Calculated properties

RPBE gives Co at the coincidence interface of Ir(111) with O-terminated α-quartz SiO2(0001) (one solute atom per 0.83 nm², matched at 13:4 surface cells, rotated by 13.9°, SiO2 strained by -0.4% and -0.4%) (remark: not checked against measurements; an idealized interface, with no sites tried inside the SiO2; the partner has distorted) an E_seg at the most favorable segregation site, relative to a substitutional site in bulk Ir (negative if bound) of -0.23 eV.
r2SCAN predicts that gallium on the phosphorus sublattice at the P-core 30° Shockley partial dislocation in InP (space group F-43m, no. 216) (Burgers vector 1/6⟨112⟩, line along ⟨110⟩, glide plane (111), core structure: glide set, with its core atoms paired along the line, one defect per 16.7 Å of line) has a nearest-neighbor distance of Ga at the dislocation core, charge state 0 of 2.38 Å, a Loewdin partial charge of the gallium atom at the dislocation core, for overall defect charge 0 of -0.15 e, a separation between the most favourable binding site and the centre of the dislocation core in charge state 0 of 0.8 Å and an excess Voronoi volume, in the undecorated dislocation core, of the lowest-energy site for defect charge 0 of -3.5 %.
HISS predicts that Li incorporated on the Al sublattice in AlN (net spin 2 μB at charge 0 and 1 μB at charge -1) (remark: such values missed their lab check) has a vertical transition energy for radiative electron capture, initial charge state 0 of 4.07 eV, a vertical excitation energy from the defect level to the CBM, initial charge state -1 of 5.99 eV, a classical (Franck-Condon) emission energy for radiative hole capture at charge -1 of 0.63 eV and an E_abs for hole photoemission to the valence band from q = 0 (vertical) of 2.55 eV.
HSE06 gives Cd on Si's site in α-quartz SiO2 (space group P3221) (charge +2, spin 2, about C2 symmetry, nucleus: O with 2 Si at 1.59 to 1.64 Å, 2.48 Å from the atom with the most spin, mean of 2 alike) (remark: a lower, rearranged state exists; the ground state is unsure) an oxygen-17 hyperfine interaction tensor eigenvalue closest to zero of 2.49 MHz, a ¹⁷O principal hyperfine coupling constant (middle by magnitude) of 2.55 MHz, an oxygen-17 hyperfine interaction tensor eigenvalue farthest from zero of -6.71 MHz and a core-polarization contribution to the ¹⁷O isotropic hyperfine coupling constant of 2.50 MHz.
r2SCAN gives Re incorporated on the Ga sublattice in CuAu-I ordered In0.5Ga0.5As (space group P-4m2, no. 115) (an ordered alloy, in its lowest form at each charge) (remark: one charge would lose its carrier to a band; not checked against measurements) a (0/+) CTL above the VBM of 0.31 eV, a shift per unit pressure of the (+1/0) defect level measured from the valence band edge, ET − EV of -15 meV/GPa and a ∂(E_CBM − ε(+1/0))/∂P of 111 meV/GPa.
r2SCAN predicts that an O atom (bonded to 2 In and 1 Ga; 2.85 Å from the defect) at interstitial H (charge -1; as H on metal; nearest metals Ga at 1.7 Å, Zn at 1.7 Å, Ga at 2.5 Å, In at 3.5 Å and In at 3.6 Å) in a-In–Ga–Zn–O with cation ratio In:Ga:Zn = 2:3:1 (remark: not checked against measurements; a learned potential made the glass; usually not the lowest form at this charge; includes a lasting rearrangement of the glass; without the cell's charged background, about 0.2 eV higher per unit of positive charge; with the core hole its sign may differ) has an initial-state O 1s core-level shift (CLS) from the mean O binding energy in the defect-free film of -0.07 eV and an O 1s binding energy shift in the initial-state approximation, relative to the same atom without the defect of -0.04 eV.
rev-vdW-DF2 predicts that Al substituting for one N atom 4.3 Å below the (100) surface of TiN (remark: run without spin, though it may be magnetic) has a perpendicular height of aluminum measured from the outermost atoms of the clean surface of -4.20 Å, an off-centre displacement of the aluminum atom of 0.10 Å, an Al–Ti nearest-neighbour distance of 2.29 Å, a QTAIM charge of Al of -0.03 e and a max. host atom displacement of 0.32 Å.
r2SCAN predicts that grain-boundary diffusion of Ir along the (10-11)[1-210] symmetric tilt boundary of hcp Ru (remark: this method missed its lab check) has a Q ∥ [1-210] (incl. any defect formation) of 3.85 eV, a Q ∥ [10-1-2] (incl. any defect formation) of 4.60 eV, an activation energy difference relative to bulk diffusion, along the easiest direction of -1.54 eV and a ΔQ + E_seg for the direction of lowest activation energy, with ΔQ = Qgb − Q_bulk of -1.54 eV.